Computed values

## bare W(110), methoxo(methyl)bis(methylcyclopentadienyl)hafnium adsorbed on a full inhibitor layer of butylphosphonic acid (bound by BuPO3H2 → PC4H10O3* + ½ H2; 5.4 per nm²), less one molecule per cell,, 1.48 nm² cell
r2SCAN+rVV10 results
remark: the reference layer relaxed to a lower form
minimum interatomic distance between Hf of the adsorbed molecule and H of the inhibitor layer: 3.36 Å
z-position of the precursor Hf relative to the top heavy atom of the undisturbed layer: 3.0 Å
Bader charge of the adsorbate: 0.01 e